formula & symmetry & case & theory & result \\
\hline
Al$_{11}$Se$_{16}$ (001) surface & P$\bar{4}$m2 & - & r²SCAN & E$_{surf}$ 0.3 J m-2 \\
NiV$_{4}$S$_{8}$ & C2/m & - & r²SCAN & magnetic moment per atom 0.0 μ_B/atom \\
TiSi2O6 & C2 & - & r²SCAN & V/N 14 Å^3/atom \\
Y2HfO5 & Cmcm & - & Boltzmann equation in the hybrid HSE06 & ratio of coherences' conductivity κ$_{C}$ to total lattice thermal conductivity at room temperature (Boltzmann equation, HSE06) 3.08 %; anisotropy factor κ$_{lat}$(max)/κ$_{lat}$(min) at room temperature from the BTE with the HSE06 hybrid functional 1.58; lattice thermal conductivity along the least conductive direction at room temperature (BTE, HSE06) 8.10 W/mK; mode-averaged relative phonon linewidth ⟨Γ/ω⟩ (HSE06 + BTE, 300 K) 1.64 %; average lattice thermal conductivity at room temperature (HSE06) 11.0 W/mK \\
Ni$_{3}$Be$_{2}$Si (10$\bar{1}$2) surface & P$\bar{3}$m1 & treated as non-magnetic & GGA-PBEsol & E$_{surf}$ 2.1 J m-2 \\
Fe$_{4}$Pd$_{5}$ & I4/mmm & - & r2SCAN+DMFT at 600 K with a fixed double counting, paramagnetic, with an assumed rate for phonons & ρ$_{DMFT}$(600 K) 108 micro-ohm cm; thermoelectric power calculated within DMFT at 600 K -9.6 μV K⁻¹ \\
Sc$_{3}$As$_{2}$S & Immm & - & linear response in r2SCAN & electron-phonon interaction constant λ 0.22 \\
rhodium monoboride & P$\bar{6}$m2 & - & r²SCAN & formation energy -0.3 eV/atom \\